DFT results

According to HSE06 on r2SCAN geometries, a struck N lattice atom in Si3N4 (β-Si3N4 structure, on a threefold axis, bonded to 3 Si, 182-atom cell at 0 K, kicked along [0.03 -0.27 0.24 1], 41° from pointing at a bonded neighbour, on a line that passes 0.9 Å from the N atom 2.7 Å ahead, one trajectory after a recoil of 17.2 eV) (remark: not checked against measurements) has a stored defect energy after relaxation of 8.44 eV.
At the PBEsol on r2SCAN geometries level, a struck N lattice atom in AlN (space group P63mc) (wurtzite structure, bonded to 4 Al, 192-atom cell at 0 K, kicked about 3° off [000-1], 3° from pointing at a bonded neighbour, on a line that passes 0.1 Å from the Al atom 1.9 Å ahead, one trajectory after a recoil of 117 eV) (remark: not checked against measurements) shows a stored defect energy after relaxation of 11.41 eV.
According to PBEsol on r2SCAN geometries, a struck Si lattice atom in SiC (space group P63mc) (4H polytype, on one of the polytype's inequivalent sites, bonded to 4 C, 192-atom cell at 0 K, kicked about 3° off the line of one of its bonds, towards that neighbour, 3° from pointing at a bonded neighbour, 109° from the c axis, on a line that passes 0.1 Å from the C atom 1.9 Å ahead, one trajectory after a recoil of 22.6 eV) (remark: not checked against measurements) has a stored defect energy after relaxation of 5.90 eV.
At the PBEsol on r2SCAN geometries level, a struck Ge lattice atom in SiGe (space group F-43m) (bonded to 4 Si, 144-atom cell at 0 K, kicked about 3° off [100], 52° from pointing at a bonded neighbour, on a line that passes 1.8 Å from the Si atom 4.2 Å ahead, one trajectory after a recoil of 17.2 eV) (remark: not checked against measurements) shows a stored defect energy after relaxation of 5.36 eV.
At the r²SCAN level, a recoiling Hf atom in HfO2 (monoclinic baddeleyite structure, axes a < b < c, β = 99°, bonded to 7 O, 192-atom cell at 0 K, kicked about 3° off [100], 33° from pointing at a bonded neighbour, on a line that passes 1.1 Å from the O atom 1.7 Å ahead, one trajectory after a recoil of 14.3 eV) (remark: not checked against measurements) shows a stored defect energy after relaxation of 2.84 eV.
At the r2SCAN molecular dynamics level, a struck Al lattice atom in Al2O3 (corundum structure, bonded to 6 O, 190-atom cell at 0 K, kicked about 3° off the line of one of its bonds, towards that neighbour, 3° from pointing at a bonded neighbour, 115° from the c axis, on a line that passes 0.1 Å from the O atom 1.9 Å ahead) (remark: not checked against measurements) shows a total formation energy of the relaxed defects left by a recoil of 39.1 eV of 11.47 eV and a total formation energy of the relaxed defects left by a recoil of 42.8 eV of 11.45 eV.